[PBEsol] Mo2SSe2Te, two-dimensional structure (remark: doubtful): E_vac − E_VBM = 4.97 eV